First-principles data

| crystal | space group | system | experiment | method | result |
|---|---|---|---|---|---|
| Zn3Al2SeS5 | R3 | at 600 K | - | r2SCAN | frequency at 50% cumulative lattice thermal conductivity for 100 nm grains 52 cm⁻¹; frequency at 90% cumulative lattice thermal conductivity for 100 nm grains 119 cm⁻¹ |
| ZnSe | Fm-3m | - | ZnSe (α, F-43m): formation enthalpy -157.8 kJ/mol (298.15 K, second-law evaluation, uncertainty 13, torsion-effusion vapour pressure) | r2SCAN | formation enthalpy -0.53 eV/atom |